DFT results

When the (110) surface plane of face-centered cubic Zr (4.7 Å thin film) is calculated with DFT (PBEsol), the density of states N(E) averaged over approximately E$_F$ ± 0.2 eV is 1.565 states/eV per atom.

When Zr6CuTe2 in P-62m is calculated with DFT (PBEsol), the density of states N(E) averaged over approximately E$_F$ ± 0.2 eV is 0.562 states/eV per atom, the modulus of rigidity (Hill average) is 61.22 GPa, the modulus of elasticity (Hill average) is 157.6 GPa, the elastic constant C$_{11}$ is 208.4 GPa, the elastic constant C$_{12}$ is 87.86 GPa and the elastic constant C$_{13}$ is 85.59 GPa.